bare Cu(111), ordered monolayer of the carboxylic acid C7H6O2 (R-COOH → RCOO* + ½ H2, R = phenyl), 4.55 molecules per nm², 2 per cell | optB88-vdW on rev-vdW-DF2 geometries (remark: not checked against measurements; noisy by about 0.05 eV) | substrate work function before coating: 5.08 eV